| Compound | Space group | Case | Theory | Remark | Result |
|---|---|---|---|---|---|
| gas-phase bond cleavage in SeOCl2⁻ yielding SeOCl + Cl⁻ | - | - | ωB97M-V//ωB97X-D3(BJ) | not checked against measurements | dissociation energy at 0 K 1.42 eV |
| clean W(100) surface | - | one impact of a neutral 15 eV He atom, normally incident, aimed 0.42 Å from a top-layer W atom and 1.76 Å from one 1.5 Å deep, substrate temperature 0 K, depths relative to the highest substrate atom, negative above it | r2SCAN molecular dynamics | one trajectory, not a mean | slab kinetic energy at 0.5 fs 0.00 eV; slab kinetic energy at 2.9 fs 0.00 eV; slab kinetic energy at 5.3 fs 0.00 eV; slab kinetic energy at 7.8 fs 0.00 eV; slab kinetic energy at 10.5 fs 0.19 eV; slab kinetic energy at 11.9 fs 0.64 eV |
| reaction intermediate for Ge–Si bond cleavage by HF2⁻ in the SiGe cluster model Ge(SiH3)(OH)2-SiH3 in aqueous solution | - | 4 further explicit waters, etchant at 1 mol/L, direct path with no adduct; at this point: with the bond broken and a new group on the center | B3LYP-D4/C-PCM | - | length of the Ge–Si bond to the leaving group 4.149 Å; interatomic distance between Ge and F in the new bond 1.788 Å; angle of the new bond relative to the bond to the leaving group 126 degrees |
| hydroxylated m-ZrO2(-111) with 4.5 × 10¹⁴ bridging OH/cm² | - | reaction O-H* + HfCp(OMe)3 → O-Hf(C5H5)(OMe)2* + MeOH (HfCp(OMe)3 = (cyclopentadienyl)trimethoxohafnium), 1.33 nm² slab cell, gas phase at 10 Pa | transition-state theory on HSE06-D3(BJ)//r2SCAN+rVV10 | r2SCAN+rVV10 missed its lab check on sticking probabilities; a lower path may exist; includes a rearrangement of the surface; with estimated vibrations | log10[k(250 °C)/s⁻¹] for the adsorbed precursor state reacting 1.6 |
| hydroxylated α-cristobalite SiO2(101) (4.9 OH/nm², single silanols) | - | etch step (*O)3SnF + HF(g) → (*O)2SnF2···*OH (HF adding across the Sn-O back bond; Sn in place of the reacting Si atom), lateral cell size: 1.63 nm² | HSE06-D3(BJ)//r2SCAN+rVV10 | - | computed electronic band gap of the thin slab prior to the step, with surface states included 6.20 eV; slab HOMO energy vs. vacuum before the reaction step -9.18 eV; pre-reaction lowest unoccupied energy level of the slab with respect to vacuum -2.97 eV; computed transition-state bandgap of the thin slab with surface states 5.94 eV; computed band gap of the thin slab with adsorbed products, including surface states 6.09 eV |
| protonolysis reaction SiH3N(CH3)2(g) + HCOOH(g) → SiH3OCHO(g) + HN(CH3)2(g) | - | - | PBE0-D3(BJ)//ωB97X-D3(BJ) | the same calculation in ωB97M-V missed its lab check on activation energies; the saddle lies below the separated products | enthalpic barrier at 298 K from infinitely separated reactants along the singlet reaction path -35.5 kJ/mol |
| Ru(0001), with a quarter layer of O in hcp hollows (2×2) | - | surface O atom (bonded to 3 Ru, and to Mo of the adsorbate; level with the adsorbate-free surface's top heavy atom) beside intact adsorbed MoCl5, coverage 0.99 per nm² | RPBE ΔSCF on r2SCAN+rVV10 geometries | its lab check passed, but had no case like this; at best metastable, as a reacted form is lower | EB(O 1s) (EF = 0, calibrated to one experimental line) 530.93 eV |
| wurtzite-type Al0.75Sc0.25N with lanthanum substituted on 16.7% of the cation sites | - | (0001) film, εxx = εyy = -1%, single SQS cell (Al28Sc12La8N48) | LDA | not checked against measurements | piezoelectrically stiffened longitudinal sound velocity along the c axis 7.56 km s⁻¹ |
| 4H-SiC | P6_3mc, hexagonal | C self-interstitial, μ_tot(q = 0) = 2 μB, μ_tot(q = -1) = 1 μB, q = 0 in a metastable atomic configuration | DD-r2SCAN + one-dimensional multiphonon theory with HSE06 coupling | such values missed their lab check badly, and real capture can be far faster | direct MPE electron capture cross section at 300 K (initial charge 0) 1.5e-14 cm² |
| He + Br system (two neutral atoms in free space) | - | lowest electronic state obtained, classical binary collision, repulsive part of the potential only, energy in the centre-of-mass frame | scalar-relativistic CCSD(T) | not checked against measurements | MTCS at 100 eV 1.45 Å²; MTCS at 300 eV 0.713 Å²; MTCS at 1000 eV 0.263 Å²; MTCS at 3000 eV 0.0938 Å² |
| 3R-MoS2 | R3m | interstitial Ru | r2SCAN+rVV10 with HSE06 band edges | a lower state may be missing; less sure for a partly filled d or f shell; a charge may not be stable | double acceptor level (-1/-2) above Ev 1.18 eV; double acceptor level (-1/-2) below Ec 0.25 eV |
| a-Si3N4 with an areal density of 4.3 per nm² for NH2 and 4.3 per nm² for NH | - | reaction Mo(CO)6 → MoC6O6(NH2)* (in which the surface's Si-N bond parts, with what it took from the surface in brackets) at a full inhibitor layer of benzenethiol (bound by PhSH + NH2* → C6H5S* + NH3; 3.4 per nm²), less one molecule per cell,, 1.16 nm² slab cell, gas phase at 10 Pa | transition-state theory on HSE06-D3(BJ)//r2SCAN+rVV10 | not checked against measurements; its edge-sharing tetrahedra may be unusually reactive; one patch of a glass that a learned potential made; the product can fall back, so it assumes a further step that takes 1 s; the slab has a lower form; with estimated vibrations | lg(r_net / s⁻¹) per site, competing pathways excluded, T = 150 °C -13.6; lg(r_net / s⁻¹) per site, competing pathways excluded, T = 250 °C -11.1; lg(r_net / s⁻¹) per site, competing pathways excluded, T = 350 °C -10.4 |